Simulation summary

* the reaction Mo((CH3)3CN)(NH3)* → Mo(NH3)* + (CH3)3CN* on Mo/N-terminated β-Mo2N(001): rev-vdW-DF2 (remark: the program warned about an electronic state; the barrier may be too low, as DFT didn't follow the whole path) TS Mo···N distance (bond cleavage) 2.81 Å, magnitude of the imaginary vibrational wavenumber at the saddle point, slab kept rigid 74 cm^-1, q_Bader(ads) at the TS -0.32 e, zero-point energy correction to the forward activation energy -0.02 eV